compound; space group; case; method; remark; result
GaRhTe3; R3m; -; r²SCAN+rVV10; -; net magnetic moment μ 0.0 μB per atom
AcRu2Ge2; Fddd; -; r²SCAN; -; volume 21 Å³/atom
ZnSn(BO3)2; R-3; -; G₀W₀@r²SCAN; -; calculated G₀W₀ gap 6.12 eV
PbGe12Si11O46(O2); P1; (011) surface; r²SCAN; -; γ_surf 0.8 J/m2
Er2MgNi2; R-3; -; r²SCAN; 4f moments left out; net magnetic moment μ 0.0 μB per atom
RbNbSe2; Pnma; -; DD-r²SCANH with spin-orbit coupling; -; calculated band gap Eg 0.9 eV
AgBi5Nb4O18; Pmc2_1; -; HSE06; -; volume 14 Å³/atom
Na5In2Ga3O10; P-1; -; r²SCAN+rVV10; -; "density 5.41 g/cc; energy relative to the most stable decomposition products 25 meV/atom; cohesive energy of the solid 4.43 eV/atom"
HfIrGa5; P4/mmm; (100) facet; r²SCAN; -; vacuum work function 4.5 eV
CsNbTeO6; Imma; -; HSE06; -; volume 15 Å³/atom
CaY6TcSi8O28; P1; (01-1) surface; r²SCAN; may be polar; γ_surf 1.2 J/m2
LaCu16Zn8Ge7S31Cl; Cm; -; B3LYP; -; formation energy per atom -0.7 eV/atom
CsNaLu2Te4; P6_3/mmc; -; r²SCAN+rVV10; -; volume 34 Å³/atom
NbCoSn half-Heusler; -; -; r²SCAN; -; calculated minimum direct band gap 1.54 eV
CsAcO2; R-3m; -; r²SCAN+rVV10; -; volume 23 Å³/atom
NaTaN2; R-3m; -; r²SCAN+rVV10; -; formation energy per atom -1.2 eV/atom
CaCoAlO4; Pnma; -; r²SCAN; -; volume 9 Å³/atom
RbNdO2; R-3m; -; r²SCAN; 4f moments left out; net magnetic moment μ 0.0 μB per atom
La4FeCo3Si4; P-42m; (001) facet; RPBE; on (001), next to La and Si; RPBE dissociative adsorption energy of N2 (adjacent fragments) -1.81 eV
Ce2TaC2; Immm; (011) surface; r²SCAN; -; γ_surf 1.2 J/m2
Sc2Ir3Ga; Cmmm; -; r²SCAN; -; "shear modulus G 83 GPa; elastic modulus (E) 218 GPa"
Sr2Cu2ThS5; C2/m; -; r²SCAN; -; "density 5.13 g/cc; energy relative to the most stable decomposition products -7 meV/atom; cohesive energy of the solid 4.97 eV/atom"
Th3ZrO8; R-3m; -; r²SCAN; -; formation energy per atom -4.0 eV/atom
Rb2HgI2Cl2; P2_1/m; (011) facet; r²SCAN+rVV10; -; γ_surf 0.2 J/m2
LiCa3YO5; C2; -; r²SCAN; -; "density 3.72 g/cc; energy relative to the most stable decomposition products 41 meV/atom; cohesive energy of the solid 5.77 eV/atom"
TaIrCuGa; F-43m; -; r²SCAN; -; formation energy per atom -0.4 eV/atom
RbAgThTeS2; Cmcm; non-spin-polarized; r²SCAN+rVV10; -; calculated minimum direct band gap 1.89 eV
Hf5Sb3; I4/mcm; -; LDA; -; net magnetic moment μ 0.0 μB per atom
T2-MgAl2C2; P-3m1; -; r²SCAN+rVV10; -; formation energy per atom -0.2 eV/atom
In2TeS4; I4/m; -; r²SCAN+rVV10; -; volume 26 Å³/atom
full-Heusler Mn2TiSi; -; -; the study of a magnetic slab (r²SCAN); -; surface moment enhancement Δm of the element with the largest magnetic moment 0.92 Bohr magnetons
Mg2Hf5O12; P-1; (111) facet, against: GaAs; HSE06, as a correction to r²SCAN; -; "HSE06 ionisation potential (IP) 7.99 eV; E_vac − EC (HSE06) 1.66 eV"